DFT results

Within HSE06+BSE, the (001) facet of FH<sub>2</sub>K<sub>2</sub>Rb (space group #139) (8.4 Å film) is found to have an E<sub>b</sub>^exc of the direct-exciton ground state of 1.860 eV and a first bright exciton energy E<sub>X</sub> of 2.297 eV. Within WC, the (11-20) facet of GaIn<sub>2</sub>PSb<sub>2</sub> (space group #156) (6.5 Å film) is found to have a computed energy band gap of 0.34 eV. Substitutional Cs on the K site (CsK) in F<sub>5</sub>FeH<sub>2</sub>K<sub>2</sub>O (space group #15) (1 in 8) was studied in hybrid DFT (HSE06) (remark: doubtful: it includes the strain energy of another functional's geometry), where its substitutional energy equals 0.20 eV. Substitutional Sr on the K site (SrK) in potassium perrhenate (space group #15) (1 in 4) was studied in DFT (LDA) (remark: doubtful), where its total magnetic moment per cell equals 0.058 μB and its maximum local spin moment equals 0.059 μB. Substitutional Bi on the Se site (BiSe) in a sheet of tin diselenide (1 in 24) was studied in r2SCAN+D3(BJ) (remark: doubtful: it includes the strain energy of another functional's geometry), where its substitutional energy equals 2.13 eV. Within DFT (r2SCAN), substitutional Ni on the Co site (NiCo) (14-fold site) in Co<sub>3</sub>Hf<sub>2</sub>Zr (space group #123) (1 in 12) is found to have a unit-cell parameter a of 3.174 Å, a lattice parameter c of 9.591 Å, an average distance from the impurity site to the 14 nearest atoms of 2.948 Å and a volume change per atom of -0.058 %. Within GAM, the (11-20) facet of CoPd<sub>3</sub> (space group #166) (5.4 Å film) is found to have a surface energy of 1.42 J m⁻². Within PET-MAD-S 1.6 (machine-learned potential), CaIrTa (space group #129) is found to have a G<sub>VRH</sub> of 34.16 GPa, a VRH Young's modulus of 90.06 GPa, a second-order elastic constant C<sub>11</sub> of 161.7 GPa, a second-order elastic constant C<sub>12</sub> of 71.24 GPa, a second-order elastic constant C<sub>13</sub> of 47.53 GPa and a second-order elastic constant C<sub>33</sub> of 109.6 GPa. Within DFT (PBEsol), neutral Ru on the Nb site (RuNb) in MoNb<sub>2</sub>Ru<sub>9</sub> (space group #123) (48-atom cell) is found to have an electronic density of states near the Fermi level (within about 0.4 eV) of 1.026 states/eV per atom. Within hybrid DFT (HSE06), B<sub>2</sub>K<sub>2</sub>S<sub>7</sub> (space group #2) is found to have a computed width of the largest electronic gap close to E<sub>F</sub> of 3.734 eV and a computed electronic gap between occupied and empty levels of 3.734 eV. Within DFT (r2SCAN), substitutional N on the S site (NS) in Fe<sub>3</sub>O<sub>3</sub>S<sub>2</sub>Sr<sub>2</sub> (space group #55) (1 in 8) is found to have a unit-cell parameter a of 7.385 Å, a lattice parameter b of 10.12 Å, a lattice parameter c of 3.945 Å, an average distance from the impurity site to the 4 nearest atoms of 2.298 Å and a volume change per atom of -1.067 %. Within DFT (r2SCAN), a neutral vacancy on the Y sublattice (VY) (site 1 of 2) in S<sub>2</sub>SbTe<sub>3</sub>Y<sub>6</sub> (space group #12) (36-atom cell, from the pure elements) is found to have a ΔE<sub>f</sub> of 1.20 eV. NbSe2Br2 (space group C2/m) was studied in DFT (LDA), where its hole conductivity effective mass (directional harmonic mean) equals 1.644 m_0. Au<sub>4</sub>HfSc (space group #123) was studied in DFT (r2SCAN), where its cell volume per atom equals 18.3 A^3/atom. Within DFT (r2SCAN), a neutral vacancy on the Cu sublattice (VCu) (next to 10 Cu and 2 Mg) in Cu<sub>5</sub>Mg (space group #155) (24-atom cell) is found to have an electronic density of states near the Fermi level (within about 0.4 eV) of 0.318 states/eV per atom. InIr<sub>8</sub> (space group #139) was studied in DFT (PBEsol), where its electronic density of states near the Fermi level (within about 0.4 eV) equals 1.134 states/eV per atom. Within hybrid DFT (HSE06), a neutral B-on-Ge antisite in Co6BGe2 (space group P-62m) (27-atom cell) (remark: doubtful: the cells may be in different spin or electronic states, so their differences needn't come from the stated change) is found to have an electronic density of states near the Fermi level (within about 0.4 eV) of 0.191 states/eV per atom and a near-E<sub>F</sub> spin polarization of -21.63 %. Within PET-MAD-S 1.6 (machine-learned potential), the (10-11) facet of D019 trititanium aluminide (13.5 Å film) is found to have a surface energy of 2.40 J m⁻². Within OFR2, HfZn3AlGa2 (space group C2/m) is found to have an electronic density of states near the Fermi level (within about 0.4 eV) of 0.292 states/eV per atom. Within hybrid DFT (HSE06), the (001) facet of orthorhombic perovskite CaCrO<sub>3</sub> (10.5 Å film) (remark: not the ground state; doubtful) is found to have a computed energy band gap of 0.50 eV. Within MACE-MPA-0 (machine-learned potential), Cu<sub>2</sub>Lu<sub>2</sub>O<sub>5</sub> (space group #12) is found to have an elastic Debye temperature θ<sub>D</sub> of 359.8 K. Within DFT (r2SCAN), the (10-10) surface of Sc3RhNi2Sn3 (space group P-62m) (6.3 Å film) is found to have a surface energy of 1.62 J m⁻². Within r2SCAN+rVV10, Co<sub>8</sub>Mn<sub>4</sub>Pb<sub>3</sub>Sn (space group #221) is found to have a cell volume per atom of 13.6 A^3/atom. Within DFT (r2SCAN), the (110) facet of BaSr<sub>3</sub>Zn<sub>2</sub> (space group #99) (8.3 Å film) is found to have an E<sub>vac</sub> − E<sub>F</sub> of 2.66 eV.